DFT results

formula  symmetry  theory  bulk elastic modulus [GPa]  experimental value
Ra4In7AlTe16  Pm  r2SCAN+rVV10  23  -
B2 TlCl  -  r2SCAN+rVV10  32  bulk modulus = 23.56 GPa (cubic)
Sr2BiAlO6  No. 14  r²SCAN  153  -
Mg2B3C3  P63/mcm  r²SCAN  186  -
PdZr2S4  No. 12  r²SCAN  63  -
Sr23O22(O2)2  No. 99  r²SCAN  82  -
V2MoO7  No. 205  r2SCAN+U  76  -
ordered Rb0.5Na0.5SrIr3Si3  No. 99  r2SCAN+rVV10  61  -
LaSc(BO3)2  No. 4  r²SCAN  114  -
Lu2Be2SiO7  No. 113  r²SCAN  178  -
ZnGaIO6  P312  r2SCAN+rVV10  210  -
MoAs2S  P-1  r²SCAN  62  -
YGa3  No. 194  r²SCAN  78  -
Cu2InGaS4  I-4  r2SCAN+rVV10  83  -
Pt3Te8  No. 164  r²SCAN  45  -
LiCu3Co6O12  No. 162  r²SCAN  106  -
marcasite-type RuTe2  No. 58  r2SCAN+rVV10  120  -
MnFeVSb2(PO4)6  No. 146  r2SCAN+U  74  -
Sr4Be4Ge19  No. 217  r²SCAN  67  -
YPd4AgHg  Cmmm  r²SCAN  122  -
Zr8Rh4B19  P-3m1  r²SCAN  240  -
CaMgHf2O6  No. 137  r²SCAN  186  -
Nb10O23  No. 12  r²SCAN  184  -
NaTi6B10Sb2  P-3m1  r2SCAN+rVV10  154  -